α-cristobalite SiO2(101) surface with 4.9 single silanols/nm², etch step (*O)3GeF + HCl(g) → (*O)2GeClF + *OH (HCl breaking the Ge-O back bond; Ge in place of the reacting Si atom), computational cell spanning 1.63 nm² in the surface plane by RPBE//r2SCAN+rVV10 (remark: r2SCAN+rVV10 missed its lab check on barriers) -> intrinsic activation barrier (referenced to the adsorbed reactants) 0.92 eV, transition-state energy relative to the separated reactants 0.97 eV, reverse barrier height 0.56 eV, overall energy barrier (largest rise from any state to a later one) 0.97 eV
H-saturated Si(100)-(2×1) dimer surface, one H per dimer atom, reaction Si-H* + CoCp2 → Si-Co(C5H5)* + CpH (ligand exchange on a hydrogen-ended surface), cell cross-section 1.18 nm² parallel to the surface by rev-vdW-DF2//r2SCAN+rVV10 (remark: not checked against measurements; a spin crossing wasn't calculated) -> transition-state energy relative to the adsorbed state 1.41 eV, transition-state energy relative to the separated reactants 0.85 eV, reverse barrier from an intermediate 0.90 eV
H/Si0.5Ge0.5(100)-(2×1) at a coverage of one H on each dimer atom, etch step (*Si)GeH3 → *SiH + GeH2(g) (GeH2 leaving; once the site has reacted with 2 H2), site: Ge, initial bonds (Å): H 1.53, H 1.53, H 1.54, Si 2.39, bonds broken: 1.53 and 2.39 Å, cell area: 1.22 nm² by RPBE//r2SCAN+rVV10 (remark: r2SCAN+rVV10 missed its lab check on barriers; a lower path may exist; one random arrangement of the alloy; the products lie above the transition state; the saddle covers only part of the step) -> ΔE‡ 1.16 eV, overall activation energy (maximum energy rise from any state to any later state, desorption included) 1.25 eV